DFT-r2SCAN predicts that LaBaSbO5 (P2_12_12_1) has a mass density of 6.55 g/cm3, an energy above the lowest-energy combination of other phases of 52 meV/atom and a cohesion energy of 5.55 eV atom⁻¹.

DFT-HSE06 gives V7NbO8 (I-42m) a computed electronic band gap of 1.53 eV.

DFT-r2SCAN predicts that FeMoCa (Pmmn) has a heat of formation of 0.10 eV atom⁻¹.

DFT-r2SCAN gives ZrTcO4 (P-421m) a mean atomic volume of 12.0 Å³ per atom.

DFT-HSE06 predicts that Rb7Si2O7(NO3) (R3) has a computed electronic band gap of 1.58 eV.

DFT-r2SCAN gives Be4ZnMgN4 (R3m) a net magnetic moment μ of 0.00 μB per atom.

r2SCAN+U gives dichromium pentoxide (Cr2O5) (C2/m) a heat of formation of -1.74 eV atom⁻¹.

DFT-r2SCAN predicts that iridium monoboride (IrB) (I4_1md) has a heat of formation of -0.22 eV atom⁻¹.